Calculated properties

| Crystal | Symmetry | System | Theory | Remark | Work function [eV] |
|---|---|---|---|---|---|
| (100)-oriented HfPt3Pd4 surface | Immm, No. 71 | slab thickness = 9.8 Å | LDA | - | 5.1 |
| (001)-oriented Ni4CuSe8 surface | F-43m, No. 216 | slab thickness = 9.9 Å | vdW-DF3-opt2 | - | 5.4 |
| (110)-oriented Ca5PdAg4 surface | P4/mmm, No. 123 | slab thickness = 10.2 Å | MVS | - | 2.8 |
| (10-10)-oriented In2Sn7 surface | P-31m, No. 162 | slab thickness = 19.7 Å | r2SCAN | doubtful: this method may have relaxed the cell to another structure than the given one | 4.2 |
| (001)-oriented Y3Cu2Zn4 surface | C2/m, No. 12 | slab thickness = 7.6 Å | HSE12s | - | 3.6 |
| (101)-oriented Sc3Ir2Zn surface | P4/mmm, No. 123 | slab thickness = 12.1 Å | PBEsol | - | 3.9 |
| (100)-oriented YAu2Al2 surface | I4/mmm, No. 139 | slab thickness = 4.1 Å | r2SCAN | - | 4.5 |
| (11-20)-oriented NiAgCu2 surface | R-3m, No. 166 | slab thickness = 3.9 Å | r2SCAN | - | 4.4 |
| (100)-oriented W6Mo surface | I4/mmm, No. 139 | slab thickness = 4.7 Å | HSE06 | doubtful: the cells may differ in a second way, such as a distortion that only some of them made, so their differences needn't come from the stated change | 4.0 |
| (110)-oriented MoPd2Si3 surface | Pmc21, No. 26 | slab thickness = 9.6 Å | vdW-DF2 | - | 5.0 |
| TiCoNi2Al2 | - | thin film exposing the (010) face, slab thickness of about 12 Å, surface indexed in the ordered cell | LDA | - | 5.0 |
| (100)-oriented Ca2Cu3O5 surface | Cmmm, No. 65 | slab thickness = 3.8 Å | HISS | - | 4.9 |
| (110)-oriented YAgCuIn surface | F-43m, No. 216 | slab thickness = 4.8 Å | PBEsol | - | 3.7 |
| (0001)-oriented MnCo3 surface | R-3m, No. 166 | slab thickness = 9.9 Å | PBEsol | - | 5.1 |
| (010)-oriented Ir2Sn3 surface | C2/c, No. 15 | slab thickness = 9.0 Å | LDA | - | 4.3 |
| (100)-oriented Ag3Sn surface | I4/mmm, No. 139 | slab thickness = 4.2 Å | MS0 | doubtful: the k-mesh, or the interpolation on it, may be too coarse | 4.2 |
| (001)-oriented TaPt3Ni surface | C2/c, No. 15 | slab thickness = 6.7 Å | PBEsol | - | 5.2 |
| Ba2MgSn6 | P-3m1 | (10-10) surface, 6.0 Å film | HISS | - | 3.2 |
| CaIn2Ga2 | I4/mmm | (100) surface, 6.8 Å film | HSE06 | - | 4.2 |
| tantalum diarsenide | - | thin film exposing the (101) face, roughly 10 angstroms thick | HSE06 | - | 4.8 |
| TiV2Mn | Immm | (100) surface, 7.3 Å film | r2SCAN | doubtful | 3.7 |
| (100)-oriented ScAu3 surface | Pmmn, No. 59 | slab thickness = 4.8 Å | HSE03 | doubtful | 4.4 |
| W2PtPd3 | - | (110) film, about 9 Å thick (on the ordered crystal's own axes), with Cu for the outermost Pd | HSE06 | - | 4.9 |
| (10-10)-oriented AuIn surface | P63/mmc, No. 194 | slab thickness = 14.9 Å | r2SCAN | - | 4.0 |